{"compound": "Ti₄WCo₃", "space_group": "P4/mmm, #123", "method": "r2SCAN", "logarithmic volume derivative of the magnetic moment": 2.03, "bulk modulus (K) [GPa]": 168}